{"compound": "amorphous SiO₂ bearing 4.1 OH groups per square nanometer", "system": "N atom (in C11H24HfN3; bonded to H, 2 C and Hf; donating an H bond to O) of reacted HfCp(NMe2)3 (turned into C11H24HfN3 (with H from the slab, on O)), surface coverage 0.69 nm⁻²", "method": "r²SCAN ΔSCF on r²SCAN+rVV10 geometries", "remark": "not checked against measurements; one small patch, and a learned potential made the glass; the surface is metastable, as it has a lower form; other products may be lower", "N 1s core-level shift (CLS) from the N site with 2 C and one Hf as bonded neighbors in gas-phase Hf(C5H5)(NMe2)3 [eV]": 2.34, "N 1s core-level shift in the initial-state approximation, referenced to N bonded to 2 C and Hf in gaseous tris(dimethylamido)cyclopentadienylhafnium [eV]": 2.43, "screening part of the nitrogen 1s core-level shift measured from N with 2 C and one Hf as bonded neighbours in CpHf(NMe2)3 vapour [eV]": -0.09}